* Sc2IrGa [P4/mmm]: r2SCAN net magnetization 0.0 Bohr magnetons per atom
* LiCaAs [Pnma]: optB86b-vdW net magnetization 0.0 Bohr magnetons per atom
* monoclinic zirconium molybdate [C2/c]: r2SCAN+rVV10 net magnetization 0.0 Bohr magnetons per atom
* Nb3S2 [Pnma]: r2SCAN+rVV10 net magnetization 0.0 Bohr magnetons per atom
* LaCuSbO [P4/nmm]: r2SCAN net magnetization 0.0 Bohr magnetons per atom
* Cs2ZnSnTe4 [I-42m]: r2SCAN+rVV10 net magnetization 0.0 Bohr magnetons per atom
* Ba4Hf3TiO12 [Amm2]: HSE06 net magnetization 0.0 Bohr magnetons per atom
* Sm2Tc3Si4 [P-1]: r2SCAN (remark: 4f moments left out) net magnetization 0.0 Bohr magnetons per atom
* Sc3CuSi2 [Pnma]: r2SCAN+rVV10 net magnetization 0.0 Bohr magnetons per atom
* SrFeN2 [P-1]: r2SCAN net magnetization 0.0 Bohr magnetons per atom
* Ni5Se8 [F-43m]: r2SCAN+rVV10 net magnetization 0.0 Bohr magnetons per atom
* AgS2 [Pa-3]: r2SCAN+rVV10 net magnetization 0.0 Bohr magnetons per atom
* Mo2AlC MAX phase [P6_3/mmc]: r2SCAN net magnetization 0.0 Bohr magnetons per atom
* MgPd2 [Pnma]: r2SCAN+rVV10 net magnetization 0.0 Bohr magnetons per atom
* Ba2PtIn3 [Cm]: PBEsol net magnetization 0.0 Bohr magnetons per atom
* Sc3AlO6 [Cmc2_1]: HSE06 net magnetization 0.0 Bohr magnetons per atom
* ScTe5 [P-1]: r2SCAN net magnetization 0.0 Bohr magnetons per atom
* Li2C6N9H2Cl [P1]: r2SCAN+rVV10 net magnetization 0.0 Bohr magnetons per atom
* beta′-arsenic telluride [P2_1/m]: r2SCAN+rVV10 net magnetization 0.0 Bohr magnetons per atom
* HfGeO4 (hafnium germanate) [I4_1/amd]: HSE06 net magnetization 0.0 Bohr magnetons per atom
* MgZr4O9 [C2/m]: r2SCAN net magnetization 0.0 Bohr magnetons per atom
* Y2PPo [R-3m]: r2SCAN net magnetization 0.0 Bohr magnetons per atom
* Bi2CdO4 [I4_1/amd]: HSE06 net magnetization 0.0 Bohr magnetons per atom
* Hf2ZrO [Cc]: LDA net magnetization 0.0 Bohr magnetons per atom